## Sn2SrCaZr4O12 (I4/mmm, tetragonal)
DFT-LDA results
hole effective mass m_h* harmonically averaged over directions: 1.158 m₀